First-principles data

| crystal | space group | method | formation enthalpy [eV per atom] | experimental value |
|---|---|---|---|---|
| Ge3N4 | I-43d | DFT-LDA | -0.39 | Ge3N4 (phase not stated): formation enthalpy = -65.3 kJ/mol (298 K) |